rhombohedral LaSrSbTe (#160); r2SCAN+rVV10 and r2SCAN; second-order elastic constant C11 80.2 GPa; second-order elastic constant C12 22.9 GPa; second-order elastic constant C13 31.0 GPa; second-order elastic constant C33 66.3 GPa; second-order elastic constant C44 35.5 GPa; second-order elastic constant C14 12.7 GPa